Computed values

crystal & system & method & remark & result \\
\hline
α-cristobalite SiO2(101) with 4.9 single silanols per nm² & band of the O-H stretch of weakly hydrogen-bonded OH bonded to Si (one mode per cell) at the reacting site before the step O-H* + RuCp2 → O-Ru(C5H5)* + CpH, 1.6 nm² cell & GGA-PBEsol & not checked against measurements & absolute IR intensity A per cell (E-field perpendicular to the surface) 15 km/mol \\
Si(100)-(2×1), with one H on each dimer atom & band of the rock of CH3 bonded to C (mixed with the C-C stretch of CH3 bonded to C; rock of CH3 bonded to N; the 2nd highest in wavenumber of 4 such; 4 modes per cell) at the reacting site after the step Si-H* + Hf(NEtMe)4 → Si-Hf(NEtMe)3* + HNEtMe, 1.2 nm² cell & GGA-PBEsol & not checked against measurements; the product may have lower forms; rough, from few k-points & per-cell infrared absorption intensity summed over x and y in the surface plane 7.0 km/mol \\